Task: estimate the PBEsol result for B2 TiRu in Pm-3m.
Answer: density of states within about 0.4 eV of the Fermi level 0.295 states/eV per atom

Q: What does PBEsol give for a gold atom occupying a palladium lattice site (AuPd) in palladium silicide (Pd$_{2}$Si) in Fm$\bar{3}$m, #225 (1 of 16 replaced) (remark: doubtful: the average over energy may be far from the value at the Fermi level itself, and can even change the other way)?
A: The density of states within about 0.4 eV of the Fermi level is 0.469 states/eV per atom.